Computed values

We ran r2SCAN+rVV10 on LiNiBi (F-43m) and found that its formation energy is -0.1 eV per atom.
We ran r²SCAN on ScAsTe (No. 129) and found that its formation energy is -1.1 eV per atom.
We ran GGA-PBEsol on Sr2Cu(AsO4)2 (No. 12) and found that its formation energy is -1.9 eV per atom.
We ran r²SCAN on DyYF6 (No. 150) and found that its formation energy is -4.5 eV per atom.
We ran r²SCAN on ThNi2 (P6/mmm) and found that its formation energy is -0.4 eV per atom.
When Ca2P2Se6 (P21/c) is calculated with HSE, the formation energy is -1.0 eV per atom.
When Ca6La14BeSn7O42 (No. 146) is calculated with r²SCAN, the formation energy is -3.1 eV per atom.
We ran HSE on Lu2TiO5 (Cmcm) and found that its formation energy is -3.5 eV per atom.